1. orthorhombic ordered Hf0.5Ti0.5S in Imm2: hybrid DFT (HSE06) electronic DOS in a window of about ±0.4 eV centered on the Fermi energy 0.100 states/eV per atom
2. tetragonal Ti4RhPd in P4/mmm, neutral rhodium on the titanium site (RhTi) (next to 4 Pd, 1 Rh and 9 Ti), 54-atom cell: DFT-PBEsol electronic DOS in a window of about ±0.4 eV centered on the Fermi energy 0.764 states/eV per atom
3. orthorhombic Ti2VSi2Ge in Cmmm: DFT-PBEsol electronic DOS in a window of about ±0.4 eV centered on the Fermi energy 0.673 states/eV per atom
4. monoclinic HfTaSe2Te2 in P2/m: BEEF-vdW electronic DOS in a window of about ±0.4 eV centered on the Fermi energy 0.433 states/eV per atom
5. triclinic Zr3Ta4C7 in P-1, neutral missing zirconium atom (VZr) (site 2 of 2), 42-atom cell: DFT-PBEsol electronic DOS in a window of about ±0.4 eV centered on the Fermi energy 0.287 states/eV per atom
6. orthorhombic V2IrRh5 in Amm2: rev-vdW-DF2 electronic DOS in a window of about ±0.4 eV centered on the Fermi energy 0.693 states/eV per atom
7. tetragonal Cr5Ir in P4/mmm, nickel replacing iridium (NiIr), 1 in 4: DFT (r2SCAN) (remark: doubtful) electronic DOS in a window of about ±0.4 eV centered on the Fermi energy 0.546 states/eV per atom, electron spin polarization in an energy window around E_F 70.34 %, total spin moment m_s of the cell 13.16 μ_B, largest atomic spin magnetic moment 2.688 μ_B
8. VNbCSn in P-3m1: HSE12s electronic DOS in a window of about ±0.4 eV centered on the Fermi energy 0.441 states/eV per atom
9. Ba2SrAg2 in P4/mbm: DFT (r2SCAN) electronic DOS in a window of about ±0.4 eV centered on the Fermi energy 0.760 states/eV per atom
10. hcp iron in P63/mmc, substitutional aluminum impurity (AlFe), 1 in 36: DFT-PBEsol (remark: doubtful) electronic DOS in a window of about ±0.4 eV centered on the Fermi energy 1.209 states/eV per atom, electron spin polarization in an energy window around E_F 0.78 %, largest atomic spin magnetic moment 0.985 μ_B
11. TiHf2C2N in P3m1, Se substituting for C (next to 3 Hf and 3 Ti), 1 in 8: hybrid DFT (HSE06) electronic DOS in a window of about ±0.4 eV centered on the Fermi energy 0.218 states/eV per atom
12. tetragonal MgSc2Sn in P4/mmm, neutral scandium on the tin site (ScSn), 32-atom cell: DFT (r2SCAN) electronic DOS in a window of about ±0.4 eV centered on the Fermi energy 0.958 states/eV per atom
13. orthorhombic ordered Nb0.5Ta0.5W in Immm: DFT-PBEsol electronic DOS in a window of about ±0.4 eV centered on the Fermi energy 0.738 states/eV per atom, Hill shear modulus 81.17 GPa, Young's modulus (Voigt–Reuss–Hill average) 220.2 GPa, isotropic Poisson ratio (VRH) 0.357, aggregate compressional wave velocity V_P 4.746 km/s, transverse elastic wave velocity in the polycrystal 2.240 km/s
14. cubic ordered YSe0.75S0.25 in Pm-3m: optB88-vdW (remark: doubtful: the average over energy may be far from the value at the Fermi level itself, and can even change the other way) electronic DOS in a window of about ±0.4 eV centered on the Fermi energy 0.501 states/eV per atom
15. rhombohedral Mg3YNi8 in R3m: MGGAC electronic DOS in a window of about ±0.4 eV centered on the Fermi energy 0.845 states/eV per atom
16. Ba3Zn4Ge2 in C2/m, neutral B interstitial, 27-atom cell: DFT-PBEsol electronic DOS in a window of about ±0.4 eV centered on the Fermi energy 0.562 states/eV per atom
17. L21 ScCu2Al, neutral aluminum on the copper site (AlCu), 32-atom cell: vdW-DF-cx electronic DOS in a window of about ±0.4 eV centered on the Fermi energy 0.330 states/eV per atom
18. triclinic Hf4NO in P-1, neutral boron interstitial (B_i), 36-atom cell: DFT (LDA) electronic DOS in a window of about ±0.4 eV centered on the Fermi energy 0.462 states/eV per atom
19. cubic Lu3TlC in Pm-3m, chlorine replacing carbon (ClC), 1 in 8: r²SCAN+SOC electronic DOS in a window of about ±0.4 eV centered on the Fermi energy 0.273 states/eV per atom
20. MgIrCoAl in F-43m, Rh substituting for Co, 1 in 8: DFT (r2SCAN) electronic DOS in a window of about ±0.4 eV centered on the Fermi energy 0.458 states/eV per atom
21. PtCu3Al3 in R3m: r²SCAN+SOC electronic DOS in a window of about ±0.4 eV centered on the Fermi energy 0.325 states/eV per atom
22. orthorhombic PtGe2 (platinum digermanide) in Pnnm, (110) slab, 16.9 Å film: HSEsol electronic DOS in a window of about ±0.4 eV centered on the Fermi energy 0.273 states/eV per atom
23. monoclinic Ag3Al5 in P2/m: r²SCAN+SOC electronic DOS in a window of about ±0.4 eV centered on the Fermi energy 0.290 states/eV per atom
24. MgV2O4 in I41/amd, Na substituting for Mg, 1 in 4: hybrid DFT (HSE06) (remark: not the ground state) electronic DOS in a window of about ±0.4 eV centered on the Fermi energy 0.144 states/eV per atom, electron spin polarization in an energy window around E_F 100 %, total spin moment m_s of the cell 15 μ_B, largest atomic spin magnetic moment 1.636 μ_B